Simulation summary

We ran r²SCAN+rVV10 shifted to the HSE06 gap on LuBiSe₃ [R3m, rhombohedral] and found that its long-wavelength refractive index is 3.22, its high-frequency relative permittivity is 10.4, its refractive index at 589 nm is 3.97, its long-wavelength refractive-index anisotropy is 0.141, its 589 nm birefringence is 0.443 and its direct absorption edge (α = 1 μm⁻¹) is 1.70 eV.
We ran r²SCAN shifted to the HSE06 gap on Rb₄PoO₄ [P1̄, triclinic] and found that its long-wavelength refractive index is 1.83, its high-frequency relative permittivity is 3.35, its refractive index at 589 nm is 1.90, its long-wavelength refractive-index anisotropy is 0.102, its 589 nm birefringence is 0.120 and its Abbe number Vd is 14.